Calculated properties

Compound & Space group & Case & Functional & Lowest optical phonon at the zone centre (negative if imaginary) [cm⁻¹] \\
\hline
SnSe$_{2}$O$_{6}$ & P2$_{1}$/c & (100) plane strained biaxially by +2.4%, remaining dimensions unchanged & r2SCAN & 37.45 \\
NbLaO$_{4}$ & P4/nbm & - & r2SCAN & 39.63 \\